DFT results

| compound | space group | case | method | remark | result |
|---|---|---|---|---|---|
| β-Si₃N₄ | P6₃/m | carbon dopant on a silicon site, charge -3, spin 1/2, about C1 symmetry, nucleus: N with 1 C at 1.45 Å and 2 Si at 1.74 Å, 1.45 Å from the atom with the most spin | PBEsol on HSE06 geometries | this charge is never the stable one | ¹⁴N Fermi contact hyperfine constant -3.63 MHz; b(¹⁴N) in A∥ = a + 2b 3.80 MHz; C_Q(¹⁴N) -2.79 MHz; Voronoi atomic spin population ρ 0.083 electrons |
| bare Pt(111) surface | - | tetrakis(dimethylamido)hafnium adsorbed on a full inhibitor layer of butanethiol (bound by BuSH → C4H9S* + ½ H2; 5.4 per nm²), simulation cell cross-section 1.67 nm² | rev-vdW-DF2//r²SCAN+rVV10 | not checked against measurements | energy of molecular adsorption, with negative values meaning bound -0.52 eV |
| Ba + W system (two neutral atoms in free space) | - | head-on approach along the lowest potential curve found, at the stated c.m. energy | scalar-relativistic ωB97M-V | not checked against measurements | distance of closest approach at 300 eV 1.013 Å; distance of closest approach at 1000 eV 0.758 Å; distance of closest approach at 3000 eV 0.559 Å |
| wurtzite GaN | - | indium dopant on a gallium site complexed with a nitrogen vacancy, charge +1, atom: N with 3 Ga at 1.92 to 1.94 Å and 1 In at 2.16 Å, 2.2 Å from the defect | r²SCAN ΔSCF | such values missed their lab check | E_B(N 1s) − E_B(N 1s, perfect crystal) 0.07 eV; initial-state N 1s binding-energy shift with respect to the pristine crystal 0.21 eV; ΔE_B(N 1s) due to final-state effects (vs. the pristine host) -0.14 eV |
| non-crystalline InGaZnO₄ formed by cooling at 270 kelvin per picosecond | - | O atom (neighbours In at 2.02 Å (which has 5 O), In at 2.16 Å (5 O), In at 2.25 Å (5 O); 2.64 Å from the defect) at an O vacancy (charge +1; the missing O was bonded to 3 In and 1 Ga; nearest metals In at 2.1 Å, In at 2.3 Å, Ga at 2.7 Å, In at 2.8 Å and In at 3.6 Å) | LAK on r²SCAN geometries | a learned potential made the glass; it may ionize in a larger cell; this form is never the stable one in HSE06 | spin-up minus spin-down s-electron count in the atomic PAW sphere 0.010 electrons; atomic p spin population (PAW sphere) 0.060 electrons |
| amorphous In-Ga-Zn oxide (In:Ga:Zn = 2:2:1) | - | O atom (bonded to 2 In and 1 Ga; 3.90 Å from the defect) at interstitial H (charge -1; as H on metal; nearest metals Ga at 1.6 Å, In at 1.9 Å, Ga at 2.7 Å, Zn at 3.1 Å and Ga at 3.2 Å) | HSE06 on r²SCAN geometries | such values missed their lab check; a learned potential made the glass; usually not the lowest form at this charge | ¹⁷O QCC (C_Q) 3.99 MHz |
| amorphous SiO2 with 4.1 OH per nm² | - | reaction O-H* + Ru(EtCp)2 → O-Ru(EtCp)* + EtCpH (Ru(EtCp)2 = bis(ethylcyclopentadienyl)ruthenium) at a full inhibitor layer of pivalic acid (bound by tBuCOOH + OH* → C5H9O2* + H2O; 2.8 per nm²), less one molecule per cell,, 1.45 nm² cell, gas at 10 Pa | transition-state theory on optB88-vdW//r²SCAN+rVV10 | not checked against measurements; an unconfirmed saddle; one patch of a glass that a learned potential made; the separated products may be too high; the slab has a lower form; with estimated vibrations | common logarithm of the net per-site reaction rate in s⁻¹ at 150 °C, competition from other reactions ignored -17.3; common logarithm of the net per-site reaction rate in s⁻¹ at 250 °C, competition from other reactions ignored -13.7; common logarithm of the net per-site reaction rate in s⁻¹ at 350 °C, competition from other reactions ignored -11.3 |
| wurtzite Al₀.₆₇Sc₀.₃₃N with 12.5% In on the cation sublattice | - | zero stress, one Al₂₆Sc₁₆In₆N₄₈ special quasirandom structure (SQS) | r²SCAN+rVV10 | - | mean basal-plane Born effective charge of N (⊥ c) -2.78 e; average Born effective charge of N along the c axis -2.95 e |
| gas-phase reaction AlH2(OiPr) → AlH3 + Me2CO | - | - | transition-state theory on ωB97M-V//PBE0-D3(BJ) | not checked against measurements; the saddle lies below the separated products | log10 of the high-pressure-limit rate constant in s⁻¹ at 200 °C -2.6; log10 of the high-pressure-limit rate constant in s⁻¹ at 300 °C 0.9; log10 of the high-pressure-limit rate constant in s⁻¹ at 400 °C 3.2 |
| SnO2 (P42/mnm) with Mo on 2.08% of the Sn sites (5.7×10²⁰ cm⁻³) | - | periodic array of neutral dopants, at the undoped r2SCAN lattice, no spin-orbit coupling | TASK on r²SCAN geometries | not checked against measurements | v_doped/v_undoped (conduction band velocity, supercell folding corrected, at the filling level for one electron per dopant) 0.98; unfolded conduction-band spectral weight at the Fermi level expected for one electron per dopant 97 %; Mo contribution to the conduction band at the energy reached by filling it with one electron per dopant 0.3 %; CB weight on replaced host atom (undoped, at E_F for n = N_dopant) 1.2 % |
| gaseous MoS3 | - | name: molybdenum trisulfide | B2GP-PLYP-D3(BJ)//ωB97X-D3(BJ) | not checked against measurements; spin-contaminated | IP_vert 9.32 eV; adiabatic electron affinity EA_ad 3.10 eV; E(neutral) − E(anion) at the anion's equilibrium geometry 3.66 eV |
| bulk solid CrO₂F₂ | - | layered, space group P21/c, Z = 4 per primitive cell | r²SCAN-D4//rev-vdW-DF2 | the same calculation in rev-vdW-DF2 missed its lab check on differences between like compounds; melting and decomposition are ignored; the volume may be wrong, to judge by measurements; the crystal's bond lengths may be wrong, to judge by measurements | vapour pressure at -175 °C expressed as log₁₀(p/Pa) -5.1; vapour pressure at -125 °C expressed as log₁₀(p/Pa) 1.5; vapour pressure at 25 °C expressed as log₁₀(p/Pa) 7.7; sublimation temperature T_sub at a vapour pressure of 1 mmHg 156 K |
| orthorhombic titanium silicide TiSi₂ | Fddd | vacancy-mediated palladium diffusion, replacing silicon, with a silicon-site vacancy as its partner, axes labelled in order of increasing length a, b, c | r2SCAN | - | Bader charge on Pd at the saddle point -0.88 e; m_Pd at the TS 0.0 μ_B; relaxation volume at the saddle point 8.4 Å^3; d_min(Pd-Si) at the TS 2.53 Å; d_min(Pd-Ti) at the TS 2.63 Å |
| bare Ru(0001) surface | - | H2O adsorbed on a full inhibitor layer of butylamine (bound by BuNH2 → C4H10N* + ½ H2; 2.5 per nm²), simulation cell cross-section 1.57 nm² | transition-state theory on optB88-vdW//r²SCAN+rVV10 | r2SCAN+rVV10 missed its lab check on layers' densities and losses | Arrhenius E_des for intact molecular desorption at 250 °C 0.57 eV; common logarithm of k_des in s⁻¹ for the molecularly adsorbed species leaving intact at 150 °C 8.3; common logarithm of k_des in s⁻¹ for the molecularly adsorbed species leaving intact at 250 °C 9.6; common logarithm of k_des in s⁻¹ for the molecularly adsorbed species leaving intact at 350 °C 10.4; common logarithm of k_des in s⁻¹ for the molecularly adsorbed species leaving intact at 450 °C 11.0 |
| Ir | Fm-3m | Au on Ir's site | LAK + defect scattering theory | spin-orbit coupling would change it | residual resistivity per atomic percent in the dilute limit 2.68 μΩ cm per at.% |
| reaction N2* → 2 N* on Si-terminated CoSi2(111) precovered with 16.1 Si per nm² | - | cell cross-section 1.12 nm^2 | rev-vdW-DF2 | the surface itself rearranges | length of the breaking N-N bond at the TS 1.89 Å; magnitude of the imaginary frequency at the transition state in the rigid-slab approximation 408 1/cm; q_ads(TS), net Bader charge -3.40 e; ZPVE correction to the forward barrier height 0.00 eV |
| amorphous In-Ga oxide (In:Ga = 3:1) | - | O atom (neighbours Ga at 1.82 Å (which has 4 O), In at 2.08 Å (5 O), In at 2.13 Å (5 O); 2.39 Å from the defect) at an O vacancy (charge +2; the missing O was bonded to 4 In; nearest metals In at 2.4 Å, In at 2.5 Å, In at 2.6 Å, In at 3.1 Å and In at 3.2 Å), 1 eV broadening, energy scale calibrated to ZnO's measured peak | r²SCAN with half a core hole | not checked against measurements; a learned potential made the glass; includes a lasting rearrangement of the glass | O K-edge XAS peak cross-section (1st of 3 peaks) 1.17 Mb; O K-edge XAS peak cross-section (peak 2 of 3) 0.72 Mb; σ_peak (O K-edge XAS, peak 3 of 3) 0.64 Mb |
| oxygen vacancy in amorphous indium–gallium oxide (In:Ga atomic ratio 2:1) | - | - | r2SCAN | a learned potential made the glass; probably too shallow; leaves out levels buried in the valence band; some of its traps are shallow in r2SCAN, and may ionise in a larger cell | σ_sites of the occupied KS defect level, charge 0 0.31 eV |
| Mo self-diffusion along the coincidence interface of Mo(001) with TiN(001) | - | matched at 8:9 surface cells, rotated by 45°, TiN strained by -0.7% and -0.7% | PBEsol | the same calculation in r2SCAN missed its lab check; an idealized interface | activation energy for diffusion along [010] (including any defect formation energy) 2.17 eV; activation energy for diffusion along [1̄00] (including any defect formation energy) 2.17 eV; activation energy in the easiest direction minus the bulk value -2.05 eV |
| hexagonal GeO₂ | - | oxygen vacancy complexed with an oxygen vacancy, charge -1, spin 1/2, about C2 symmetry, nucleus: O with 2 Ge at 1.72 to 1.80 Å, 3.78 Å from the atom with the most spin, mean of 2 alike | r²SCAN on HSE06 geometries | - | ¹⁷O C_Q -7.13 MHz; Voronoi atomic spin population ρ 0.043 electrons |
| 4H-SiC (P63mc) with B on 2.08% of the Si sites (1.0×10²¹ cm⁻³) | - | periodic array of neutral dopants, site beside 4 C (hexagonal), at the undoped r2SCAN lattice, site symmetry 3m, no spin-orbit coupling | r2SCAN | the same calculation in HSE06 missed its lab check; another form is close in energy, and other methods may prefer it | computed band-gap change ΔE_g for jellium hole doping of the pure host to the same carrier concentration 0.025 eV; Drude effective mass of the pure host with as many valence-band holes on a homogeneous negative background 1.08 m0; bare plasma energy of the undoped host with the same number of holes in jellium 1.13 eV |
| H-terminated Ge(110) except at the reaction site | - | reaction SiH2I2(g) → SiH2I* + I* (dissociative adsorption) at two bonded surface atoms (bare Ge and bare Ge), periodic surface cell, 1.36 nm² | rev-vdW-DF2//r²SCAN+rVV10 | not checked against measurements | adsorption energy before reaction, E(adsorbed) − E(separated) -0.48 eV; energy of reaction, from isolated reactants to product -1.71 eV |
| gas-phase dissociative ionization e⁻ + GeMe3(CH2Ph) → GeMe2(CH2Ph)⁺ + CH3 + 2 e⁻ | - | - | B2GP-PLYP-D3(BJ)//ωB97X-D3(BJ) | not checked against measurements | E_th (thermochemical, 0 K) 9.32 eV |
| hydroxyl-terminated α-Al₂O₃(0001) at a bridging OH coverage of 15.3 nm⁻² | - | Al atom (in AlClHO; bonded to O and Cl, and to 3 O of the surface) of the adsorbed product of the step O-AlCl2* + H2O → O-AlCl(OH)* + HCl (earlier: AlCl3 monomer binds at O-H and loses Cl as HCl), coverage = 0.73/nm2 | PBEsol ΔSCF on r²SCAN+rVV10 geometries | its lab check passed, but had no case like this; the product may have lower forms | ΔBE(Al 2p3/2) vs. the substrate peak 0.72 eV |